compound & space group & case & method & remark & transition level above valence band (+2/+1) [eV] & transition level above valence band (+1/0) [eV] \\
\hline
ZrSiO4 & I41/amd & Li on Si's site & G₀W₀@r2SCAN + r2SCAN relaxation energies & the host's gap may be too narrow; the carriers probably lie mostly on the host's atoms; not converged with the cell's size; not checked against measurements & 1.28 & 2.38 \\